DFT results

Within r2SCAN, Y4AsSe3 in I4/mmm is found to have a mean Y Bader volume of 16.0 Å³, a mean As Bader volume of 33.6 Å³ and a mean Se Bader volume of 31.7 Å³. SnV2Ta in P4/mmm was studied in r2SCAN, where its mean Ta Bader volume equals 18.8 Å³, its mean V Bader volume equals 12.6 Å³ and its mean Sn Bader volume equals 21.7 Å³. Within r2SCAN, TiGdO3Cl in C2/m is found to have a mean Gd Bader volume of 15.1 Å³, a mean Ti Bader volume of 7.0 Å³, a mean O Bader volume of 13.8 Å³ and a mean Cl Bader volume of 27.9 Å³. Within r2SCAN+rVV10, C20H16Br2 in P-1 is found to have a mean C Bader volume of 10.6 Å³, a mean H Bader volume of 6.4 Å³ and a mean Br Bader volume of 34.9 Å³. Tl2Mn3O8 in C2/m was studied in r2SCAN+U, where its mean Tl Bader volume equals 17.3 Å³, its mean Mn Bader volume equals 7.4 Å³ and its mean O Bader volume equals 12.6 Å³. CsGd2F7 in Cmmm was studied in r2SCAN, where its mean Cs Bader volume equals 36.4 Å³, its mean Gd Bader volume equals 14.2 Å³ and its mean F Bader volume equals 16.8 Å³. Mg2In3Ga4 in C2/c was studied in r2SCAN, where its mean Mg Bader volume equals 7.8 Å³, its mean In Bader volume equals 27.4 Å³ and its mean Ga Bader volume equals 23.7 Å³. Within r2SCAN, Ga2Pt4Ba3 in C2/m is found to have a mean Ba Bader volume of 26.8 Å³, a mean Pt Bader volume of 29.4 Å³ and a mean Ga Bader volume of 17.3 Å³.